Calculated properties

Crystal; Space group; Theory; Result
intermetallic BaAgSn3; I4mm, #107; r2SCAN meta-GGA; resistivity at 300 K of a square wire 8 nm wide in r2SCAN 31.4 μΩ cm
La2Ni2Br; Ama2; r2SCAN meta-GGA; resistivity at 300 K of a square wire 8 nm wide in r2SCAN 97.2 μΩ cm
B2 RhAl; -; r2SCAN meta-GGA; "resistivity at 300 K of a square wire 8 nm wide in r2SCAN 35.8 μΩ cm; thermal conductivity of the electrons at 300 K 173 W/(m K)"
CaRuH3; Pm-3m; r2SCAN meta-GGA; resistivity at 300 K of a square wire 8 nm wide in r2SCAN 5.6 μΩ cm
intermetallic LiCoAl5; P4/mmm, #123; r2SCAN meta-GGA; resistivity at 300 K of a square wire 8 nm wide in r2SCAN 24.2 μΩ cm
yttrium thorium arsenide YThAs2; R-3m, #166; r2SCAN meta-GGA; resistivity at 300 K of a square wire 8 nm wide in r2SCAN 39.5 μΩ cm
lutetium palladium silicide LuPd2Si2; I4/mmm, #139; r2SCAN meta-GGA; resistivity at 300 K of a square wire 8 nm wide in r2SCAN 16.6 μΩ cm
CaLa2Si2Te2; P-3m1, #164; r2SCAN meta-GGA; resistivity at 300 K of a square wire 8 nm wide in r2SCAN 51.4 μΩ cm
intermetallic LiIr; P-6m2, #187; r2SCAN meta-GGA; resistivity at 300 K of a square wire 8 nm wide in r2SCAN 10.2 μΩ cm
intermetallic TiNb2; P-3m1, #164; r2SCAN meta-GGA; resistivity at 300 K of a square wire 8 nm wide in r2SCAN 45.9 μΩ cm
intermetallic CsK2; P63/mmc, #194; r2SCAN meta-GGA; resistivity at 300 K of a square wire 8 nm wide in r2SCAN 31.8 μΩ cm
titanium gold carbide Ti3Au2C2; R-3m, #166; r2SCAN meta-GGA; resistivity at 300 K of a square wire 8 nm wide in r2SCAN 51.0 μΩ cm